Calculated properties

At the binary-encounter-Bethe (BEB) theory on Hartree-Fock orbitals with an ωB97M-V threshold level, gaseous SeCl(NEtMe) (name: chloro(ethylmethylamido)selenium) (remark: not checked against measurements) shows an electron-impact ionization rate coefficient (Maxwellian electrons, kT = 2 eV) of 5.3e-16 m³/s, an electron-impact ionization rate coefficient (Maxwellian electrons, kT = 3 eV) of 3.8e-15 m³/s, an electron-impact ionization rate coefficient (Maxwellian electrons, kT = 5 eV) of 2.4e-14 m³/s and an electron-impact ionization rate coefficient (Maxwellian electrons, kT = 10 eV) of 1.2e-13 m³/s.

At the DFT-HSE06 level, a vacancy of O next to interstitial H in monoclinic ZrO2 (space group P21/c) (charge -2, spin 1/2, on the O site with 4 Zr at a mean 2.21 Å, about C1 symmetry, nucleus: Zr with 6 O at 2.11 to 2.29 Å, with the most spin) shows a net spin on the atom (in its Voronoi cell) of 0.273 electrons, a net s spin on the atom (in its PAW sphere) of 0.015 electrons, a net p spin on the atom (in its PAW sphere) of 0.001 electrons, a net d spin on the atom (in its PAW sphere) of 0.166 electrons and a net f spin on the atom (in its PAW sphere) of 0.001 electrons.